Calculated properties

At the LDA level, substitutional Sc on the Y site (next to 4 Au and 4 Ga) in Y3Au2Ga [P4/mmm, No. 123] (1 of 12 replaced) shows an electronic density of states near the Fermi level (within about 0.4 eV) of 0.693 states/eV per atom.
According to HSE06, a neutral Rh-on-vanadium antisite defect in V2RhC [P63/mmc, No. 194] (supercell size: 32 atoms) has an electronic density of states near the Fermi level (within about 0.4 eV) of 0.515 states/eV per atom.
According to LAK, neutral B in an interstitial position in ordered W0.75Mo0.25N [Pmn21, No. 31] (supercell size: 32 atoms) has an electronic density of states near the Fermi level (within about 0.4 eV) of 0.392 states/eV per atom.
At the HSE06 level, Pd substituting for Rh (site 4 of 4) in W2Rh9Zn [P4/mmm] (11.1% Pd) shows an electronic density of states near the Fermi level (within about 0.4 eV) of 0.490 states/eV per atom.
At the MVS level, Ge4SiC [I-4m2, No. 119] shows an electronic density of states near the Fermi level (within about 0.4 eV) of 0.034 states/eV per atom.
At the HSE06 level, substitutional S on the C site (next to 2 Hf, 3 Ta and 1 V) in HfTa4VC4 [P2/m, No. 10] (1 of 16 replaced) shows an electronic density of states near the Fermi level (within about 0.4 eV) of 0.276 states/eV per atom.
At the HSE06 level, Ti3MoAl2 [P-3m1, No. 164] shows an electronic density of states near the Fermi level (within about 0.4 eV) of 0.320 states/eV per atom.
At the PBEsol level, a neutral vacancy on the Si sublattice (5-fold site) in ZrPd2Si2 [Cmc21, No. 36] (supercell size: 30 atoms) shows an electronic density of states near the Fermi level (within about 0.4 eV) of 0.467 states/eV per atom.
According to vdW-DF-cx, N substituting for O in NaPt3O4 [Pm-3n] (1 in 16) has an electronic density of states near the Fermi level (within about 0.4 eV) of 0.299 states/eV per atom.
According to rVV10, a neutral Li interstitial in Hf2S2SeTe [P1] (24-atom cell) (remark: doubtful: it relaxed to a cell whose proportions differ from the given one's by over 8%) has an electronic density of states near the Fermi level (within about 0.4 eV) of 0.284 states/eV per atom.
At the SOGGA11 level, ScRhPt2 [C2/m, No. 12] shows an electronic density of states near the Fermi level (within about 0.4 eV) of 0.836 states/eV per atom.
According to PBEsol, substitutional Ge on the Ga site in NaCl-type GaTe (1 of 27 replaced) (remark: doubtful) has an electronic density of states near the Fermi level (within about 0.4 eV) of 0.454 states/eV per atom.
According to rVV10, a neutral Se-on-S antisite (site 2 of 6) in Mo3VS6Se2 [Pm] (24-atom cell) has an electronic density of states near the Fermi level (within about 0.4 eV) of 0.361 states/eV per atom.
According to LDA, C15 YCo2 has an electronic density of states near the Fermi level (within about 0.4 eV) of 1.376 states/eV per atom, a spin polarization near the Fermi level of -44.26 % and a largest on-site spin moment of 0.930 μB.
At the r²SCAN+D3(BJ)-ATM level, Cu2GeS3 [Imm2, No. 44] shows an electronic density of states near the Fermi level (within about 0.4 eV) of 0.108 states/eV per atom.
At the BEEF-vdW level, VMo7 [P4/mmm, No. 123] shows an electronic density of states near the Fermi level (within about 0.4 eV) of 0.577 states/eV per atom.
According to PBEsol, a neutral vacancy on the In sublattice in In2BiTe [R-3m, No. 166] (supercell size: 28 atoms) (remark: doubtful) has an electronic density of states near the Fermi level (within about 0.4 eV) of 0.458 states/eV per atom.
At the HSE06 level, a neutral vacancy on the Ir sublattice (13-fold site) in Ti2Ir6B [P4/mmm, No. 123] (supercell size: 36 atoms) shows an electronic density of states near the Fermi level (within about 0.4 eV) of 0.291 states/eV per atom.
According to MS-B86bl, P substituting for C in Cr2C [R-3m] (14.3% P) has an electronic density of states near the Fermi level (within about 0.4 eV) of 0.883 states/eV per atom.
According to PBEsol, a neutral vacancy on the C sublattice (next to 2 Ta and 4 Ti) in ordered TiTa0.5Nb0.5C2 [Pmmm, No. 47] (supercell size: 32 atoms) has an electronic density of states near the Fermi level (within about 0.4 eV) of 0.297 states/eV per atom.
At the r2SCAN level, a neutral Mg-on-Rh antisite defect in CaMg8Rh4 [C2/m, No. 12] (supercell size: 26 atoms) shows an electronic density of states near the Fermi level (within about 0.4 eV) of 0.416 states/eV per atom.
At the r²SCAN+D3(BJ)-ATM level, Ga substituting for Ge (5-fold site) in Ca2Ir4ZnGe3 [C222] (1 in 9) shows an electronic density of states near the Fermi level (within about 0.4 eV) of 0.340 states/eV per atom.
According to r2SCAN, Zr3Mn8Al [P3m1, No. 156] has an electronic density of states near the Fermi level (within about 0.4 eV) of 0.905 states/eV per atom, a spin polarization near the Fermi level of 12.62 % and a largest on-site spin moment of 2.348 μB.
According to AM05, BaPd4B [Pnma, No. 62] has an electronic density of states near the Fermi level (within about 0.4 eV) of 0.294 states/eV per atom.